Simulation summary

MnNi$_{4}$Au (#216) by DFT (r2SCAN) -> d(log moment)/d(log volume) 0.51, bulk modulus under hydrostatic loading 178 GPa
ZrCoPtZn (F-43m) by DFT (r2SCAN) -> d(log moment)/d(log volume) 0.89, bulk modulus under hydrostatic loading 165 GPa
Cr$_{3}$Ni$_{2}$Rh$_{3}$ (#71) by DFT (r2SCAN) -> d(log moment)/d(log volume) 1.25, bulk modulus under hydrostatic loading 196 GPa
Fe$_{2}$Co$_{2}$Ge (#166) by DFT (r2SCAN) -> d(log moment)/d(log volume) 0.57, bulk modulus under hydrostatic loading 186 GPa
CrTh$_{2}$N$_{3}$ (#71) by DFT (r2SCAN) -> d(log moment)/d(log volume) 0.71, bulk modulus under hydrostatic loading 196 GPa
FeCo$_{6}$Ge (#187) by DFT (r2SCAN) -> d(log moment)/d(log volume) 0.69, bulk modulus under hydrostatic loading 194 GPa
GdCuW$_{2}$O$_{8}$ (#2) by DFT (r2SCAN) -> d(log moment)/d(log volume) 0.01, bulk modulus under hydrostatic loading 117 GPa
Sc$_{2}$TiZn (#123) by DFT (r2SCAN) -> d(log moment)/d(log volume) 1.48, bulk modulus under hydrostatic loading 74.3 GPa
Hf$_{2}$Co$_{3}$Ni (#166) by DFT (r2SCAN) -> d(log moment)/d(log volume) 1.70, bulk modulus under hydrostatic loading 173 GPa
Ba2Gd(BO3)2Cl (P21/m) by DFT (r2SCAN) -> d(log moment)/d(log volume) 0.01, bulk modulus under hydrostatic loading 69.5 GPa
Hf$_{2}$Mn$_{3}$Fe (#166) by DFT (r2SCAN) -> d(log moment)/d(log volume) 1.64, bulk modulus under hydrostatic loading 105 GPa
Sc$_{3}$TaCo$_{4}$ (#123) by DFT (r2SCAN) -> d(log moment)/d(log volume) 1.71, bulk modulus under hydrostatic loading 124 GPa